First-principles data

Compound  Case  Functional  Remark  Energy of the transition state with respect to the separated reactants (free molecule and glass) [eV]
glassy MgAl2O4  reaction Al-O + H2O → Al-OH + H-O of one molecule with one Al-O bond, minimum encountered when sampling such bonds  rev-vdW-DF2 on r2SCAN+rVV10 geometries  barely checked against measurements; a learned potential made the glass; probably about 0.2 eV too low, to judge by coupled cluster on molecules; the search is unsure in glasses with a metal; the molecule may have easier ways to react  0.00